| Crystal | Case | Method | Remark | Thermochemical threshold energy at 0 K [eV] |
|---|---|---|---|---|
| gas-phase dissociative ionization e⁻ + AuMe(N2) → Au(N2)⁺ (rearranged) + CH3 + 2 e⁻ | - | PBE0-D3(BJ)//ωB97X-D3(BJ) | not checked against measurements | 11.32 |
| gas-phase dissociative electron attachment e⁻ + GaH3(OMe2) → GaH2(OMe2) + H⁻ | - | CCSD(T)//ωB97X-D3(BJ) | not checked against measurements | 2.84 |
| the gas-phase dissociative ionization e⁻ + Ir(SiH3)(CO)4 → Ir(CO)4 + SiH3⁺ + 2 e⁻ | - | r²SCAN-D4//ωB97X-D3(BJ) | not checked against measurements | 11.06 |
| process TiS(g) + e⁻ → Ti(g) + S⁺(g) + 2e⁻ | - | ωB97M-V//ωB97X-D3(BJ) | not checked against measurements; a ground state's spin is unsure | 14.76 |
| gas-phase ion-pair formation e⁻ + SiMe(OH)2 → SiMe(OH)⁺ + OH⁻ + e⁻ | - | PBE0-D3(BJ)//ωB97X-D3(BJ) | not checked against measurements | 10.39 |
| gas-phase dissociative ionization e⁻ + CuCp(C2H4) → CuCp⁺ + C2H4 + 2 e⁻ | - | r²SCAN-D4//ωB97X-D3(BJ) | not checked against measurements | 9.58 |
| gas-phase dissociative electron attachment e⁻ + V(OiPr) → V + OiPr⁻ | - | ωB97M-V//ωB97X-D3(BJ) | not checked against measurements; a ground state's spin is unsure | 2.05 |
| gas-phase dissociative ionization e⁻ + GeH3(OtBu) → GeH2(OtBu) + H⁺ + 2 e⁻ | - | ωB97M-V//ωB97X-D3(BJ) | not checked against measurements | 16.91 |
| electron-induced heterolytic cleavage RuOBr4 → RuBr4⁺ + O⁻ in the gas phase | - | B2GP-PLYP-D3(BJ)//ωB97X-D3(BJ) | not checked against measurements | 11.19 |
| the gas-phase dissociative ionization e⁻ + FeH2(CO) → FeH2⁺ (rearranged) + CO + 2 e⁻ | - | CCSD(T)//ωB97X-D3(BJ) | not checked against measurements; a ground state's spin is unsure | 8.35 |
| gas-phase ion-pair formation e⁻ + Rh(OMe)2 → Rh(OMe)⁺ (rearranged) + OCH3⁻ + e⁻ | - | r²SCAN-D4//ωB97X-D3(BJ) | not checked against measurements | 8.99 |
| gas-phase ion-pair formation e⁻ + GaMe2I → GaMe2⁺ + I⁻ + e⁻ | - | ωB97M-V//ωB97X-D3(BJ) | not checked against measurements | 6.31 |
| gas-phase dissociative ionization e⁻ + Cu(NEt2) → Cu + NEt2⁺ (rearranged) + 2 e⁻ | - | B2GP-PLYP-D3(BJ)//ωB97X-D3(BJ) | not checked against measurements | 7.09 |
| gas-phase dissociative ionization e⁻ + GeCl3(dmp) → GeCl2(dmp)⁺ + Cl + 2 e⁻ | dmp: 3-dimethylaminopropyl | r²SCAN-D4//ωB97X-D3(BJ) | not checked against measurements | 9.12 |
| the gas-phase dissociative ionization e⁻ + Sn(CF3) → Sn + CF3⁺ + 2 e⁻ | - | PBE0-D3(BJ)//ωB97X-D3(BJ) | not checked against measurements; an atom's spin-orbit lowering may be too small | 11.27 |
| the gas-phase dissociative electron attachment e⁻ + CHFI → CHF + I⁻ | - | CCSD(T)//ωB97X-D3(BJ) | not checked against measurements | -0.93 |
| the gas-phase dissociative ionization e⁻ + ScCl3(NHMe2) → ScCl2(NHMe2) + Cl⁺ + 2 e⁻ | - | B2GP-PLYP-D3(BJ)//ωB97X-D3(BJ) | not checked against measurements | 18.37 |
| the gas-phase dissociative ionization e⁻ + OsO2Cl2 → OsO2Cl⁺ + Cl + 2 e⁻ | - | CCSD(T)//ωB97X-D3(BJ) | not checked against measurements; some of this molecule's thresholds have a large triples correction | 12.24 |
| gas-phase dissociative electron attachment e⁻ + SiPhCl3 → SiCl3⁻ + Ph | - | B2GP-PLYP-D3(BJ)//ωB97X-D3(BJ) | not checked against measurements | 1.58 |
| gas-phase dissociative electron attachment e⁻ + Rh(thd)(CO) → Rh(CO) + thd⁻ | thd: 2,2,6,6-tetramethyl-3,5-heptanedionato | r²SCAN-D4//ωB97X-D3(BJ) | not checked against measurements | 0.97 |
| SiH(AsH3)⁺ formation from gas-phase SiH2(AsH3) (e⁻ + SiH2(AsH3) → SiH(AsH3)⁺ + H + 2e⁻) | - | B2GP-PLYP-D3(BJ)//ωB97X-D3(BJ) | not checked against measurements | 9.93 |
| gas-phase dissociative electron attachment e⁻ + Sn(NEtMe) → Sn + NEtMe⁻ | - | ωB97M-V//ωB97X-D3(BJ) | not checked against measurements; an atom's spin-orbit lowering may be too small | 1.86 |
| H⁺ fragment ion production via e⁻ + CHCl2I → CCl2I + H⁺ + 2e⁻ in the gas phase | - | B2GP-PLYP-D3(BJ)//ωB97X-D3(BJ) | this method's mean absolute error is over its lab check's limit | 17.40 |
| electron attachment to an isolated TaO(OH)2 molecule with dissociation into neutral TaO(OH) and the OH⁻ anion | - | PBE0-D3(BJ)//ωB97X-D3(BJ) | not checked against measurements | 3.91 |